Calculated properties

| Compound | Symmetry | System | Theory | Remark | Result |
|---|---|---|---|---|---|
| Na₄Fe₃ZnAs₄ | No. 25 | Pb_As center (next to 3 Fe and 1 Zn), 25% Pb doping | GGA-PBE | - | DOS within ~0.4 eV of EF 0.615 states/eV per atom; spin polarization around the Fermi energy -27.40 %; net μ_spin per cell 7.914 Bohr magnetons; max. atomic spin moment ms 2.629 Bohr magnetons |
| SnPb3TeSe3 | Cm | Bi substituting for Te, 1 in 4 | r2SCAN meta-GGA | doubtful: it includes the strain energy of another functional's geometry | substitution energy 1.17 eV |